{"formula": "Ti2TaVSe8", "sg": "Cmm2", "xc": "PBEsol", "formation enthalpy [eV atom⁻¹]": -0.80}
{"formula": "ordered Cs₀.₅Li₀.₅TaO₃", "sg": "Fm-3m", "xc": "PBEsol", "formation enthalpy [eV atom⁻¹]": -2.54}
{"formula": "AuBiSe₂", "sg": "P3m1", "xc": "PBEsol", "formation enthalpy [eV atom⁻¹]": 0.02}
{"formula": "AgPbN", "sg": "P6₃mc", "xc": "PBE", "formation enthalpy [eV atom⁻¹]": 0.75}
{"formula": "Nb₄CN₃", "sg": "Cm", "xc": "MACE-MPA-0 (machine-learned potential)", "formation enthalpy [eV atom⁻¹]": -0.82}
{"formula": "In₂GaS₃", "sg": "P-3m1", "xc": "PET-OMAD-S (machine-learned potential)", "formation enthalpy [eV atom⁻¹]": -0.45}
{"formula": "ordered In₀.₅Ga₀.₅S₀.₅Se₀.₅", "sg": "P-6m2", "xc": "PBE+D3(BJ)", "formation enthalpy [eV atom⁻¹]": -0.57}
{"formula": "PtPdVSi", "sg": "Pmc21", "xc": "LAK", "remark": "doubtful: it includes the strain energy of another functional's geometry", "formation enthalpy [eV atom⁻¹]": -0.31}
{"formula": "HfPt₂NiSi₄", "sg": "Pm", "xc": "r²SCAN", "formation enthalpy [eV atom⁻¹]": -0.52}
{"formula": "Mg₂ScNbO₆", "sg": "P4/mmm", "xc": "r²SCAN", "formation enthalpy [eV atom⁻¹]": -2.67}
{"formula": "ordered Hg₀.₇₅Zn₀.₂₅", "sg": "Fm-3m", "xc": "r²SCAN", "remark": "doubtful: it includes the strain energy of another functional's geometry", "formation enthalpy [eV atom⁻¹]": 0.18}
{"formula": "K₃PBr₆", "sg": "Fm-3m", "xc": "vdW-DF-cx", "formation enthalpy [eV atom⁻¹]": -1.56}
{"formula": "Li2CaSiO4", "sg": "I-42m", "xc": "PBEsol", "formation enthalpy [eV atom⁻¹]": -2.78}
{"formula": "ordered BaZr₀.₅Ti₀.₅Se₃", "sg": "Pmm2", "xc": "PBE", "formation enthalpy [eV atom⁻¹]": -1.50}
{"formula": "Pb2SnTi3O9", "sg": "P-3m1", "xc": "r²SCAN", "formation enthalpy [eV atom⁻¹]": -2.46}
{"formula": "Nb₃MoS₅Se₃", "sg": "Cm", "xc": "PBE+D3(BJ)", "formation enthalpy [eV atom⁻¹]": -0.99}
{"formula": "KZn₂Ga₂", "sg": "P4/nmm", "xc": "PW91", "formation enthalpy [eV atom⁻¹]": -0.05}
{"formula": "ordered YGa₀.₅Al₀.₅N₂", "sg": "Cm", "xc": "LDA", "remark": "doubtful: it includes the strain energy of another functional's geometry", "formation enthalpy [eV atom⁻¹]": -1.30}
{"formula": "Li₂TiTeO₆", "sg": "R3", "xc": "MACE-MPA-0+D3(BJ) (machine-learned potential)", "formation enthalpy [eV atom⁻¹]": -2.23}
{"formula": "BiSb (bismuth antimonide)", "sg": "R3m", "xc": "rSCAN", "remark": "doubtful: it includes the strain energy of another functional's geometry", "formation enthalpy [eV atom⁻¹]": 0.00}
{"formula": "Li₂MnF₆ (lithium hexafluoromanganate(IV))", "sg": "P-31c", "xc": "PBE", "remark": "doubtful: it includes the strain energy of another functional's geometry", "formation enthalpy [eV atom⁻¹]": -2.63}
{"formula": "ordered InP₀.₈₇₅As₀.₁₂₅", "sg": "R3", "xc": "PET-OMat-S (machine-learned potential)", "formation enthalpy [eV atom⁻¹]": -0.11}
{"formula": "TiSi₃O₈", "sg": "P3", "xc": "PBE", "formation enthalpy [eV atom⁻¹]": -2.84}
{"formula": "Ba2ZrTiO6", "sg": "P4/mmm", "case": "started as P4/mmm", "xc": "r²SCAN", "remark": "doubtful: it includes the strain energy of another functional's geometry", "formation enthalpy [eV atom⁻¹]": -3.50}